{"formula": "potassium silver bismuth chloride (KAgBiCl5)", "sg": "No. 15", "case": "(010) surface plane", "xc": "r²SCAN", "surface energy per unit area [J/m2]": 0.16}
{"formula": "InSb7(PO4)8", "sg": "No. 8", "xc": "G0W0 with spin-orbit coupling", "calculated E_g [eV]": 5.06}
{"formula": "PtCd7Si8As4P12", "sg": "No. 1", "xc": "r2SCANh", "formation energy from the elements [eV atom⁻¹]": -0.26}
{"formula": "magnesium indium tungsten oxide (MgIn11W12O48)", "sg": "No. 38", "xc": "r2SCAN+U", "volume [Å3/atom]": 12.1}
{"formula": "Pd-Au-In compound PdAuIn2", "sg": "No. 225", "xc": "r2SCAN+rVV10", "formation energy from the elements [eV atom⁻¹]": -0.33}
{"formula": "CaLaCrMoO6", "sg": "No. 7", "xc": "r²SCAN", "volume [Å3/atom]": 11.9}
{"formula": "Gd2Si2O7", "sg": "No. 14", "xc": "BEEF-vdW", "theoretical density [g cm⁻³]": 5.86, "energy relative to the most stable decomposition products [meV atom⁻¹]": 29, "measured": "Gd2Si2O7 (Pna21): density = 5.33 g/cm³ (directly measured density)"}
{"formula": "lead lanthanum oxide (PbLaO)", "sg": "No. 129", "case": "(102) surface plane", "xc": "r²SCAN", "remark": "on (102), N next to La, H to La and O", "dissociation barrier of adsorbed NH3 (r2SCAN) [eV]": 0.89, "dissociative adsorption barrier of gas-phase NH3 (r2SCAN) [eV]": 0.04, "r²SCAN transition state energy for dissociative chemisorption of NH3 [eV]": 0.041}
{"formula": "lanthanum silver copper sulfide (La20Ag3CuS32)", "sg": "No. 82", "case": "(102) surface plane", "xc": "r²SCAN", "surface energy per unit area [J/m2]": 0.65}
{"formula": "Sb2TeI", "sg": "R-3m", "xc": "r2SCAN+rVV10", "volume [Å3/atom]": 35.2}
{"formula": "Y5SbTe4", "sg": "No. 87", "xc": "r2SCAN+rVV10", "net magnetic moment μ [μB per atom]": 0.00}
{"formula": "olivine MgFeSiO4", "xc": "r2SCAN+U", "largest local moment [Bohr magnetons]": 3.49, "FM stabilisation energy against the most favourable competing order [meV per magnetic atom]": -7}